Computed values

compound, space group, system, functional, result
tetragonal BaPd2As2, P4/mmm, at 3 GPa, LAK, density of states within about 0.2 eV of the Fermi level 0.304 states/eV per atom
tetragonal Ti4CrMoNi2, P4/mmm, -, DFT-LDA, density of states within about 0.2 eV of the Fermi level 0.905 states/eV per atom
tetragonal Hf2Pd3Ag, P4mm, -, r2SCAN meta-GGA, density of states within about 0.2 eV of the Fermi level 0.335 states/eV per atom; shear modulus (Hill average) 63.17 GPa; Young's modulus (Hill average) 167.9 GPa; elastic constant C11 216.7 GPa; elastic constant C12 157.0 GPa; elastic constant C13 117.4 GPa
monoclinic NbSn2Te6, C2/m, -, DFT (PBEsol), density of states within about 0.2 eV of the Fermi level 0.537 states/eV per atom